Calculated properties

r²SCAN gives BaTa2O6 (P4/mmm) a volume per atom of 14.1 A^3/atom. r²SCAN gives TiW3 (Fm-3m) a volume per atom of 15.8 A^3/atom. r²SCAN predicts that K₄Ba₂Sb₂O (I4/mmm, No. 139) has a volume per atom of 33.3 A^3/atom. GGA-PBEsol gives Ra2SrCa (F-43m) a volume per atom of 54.4 A^3/atom.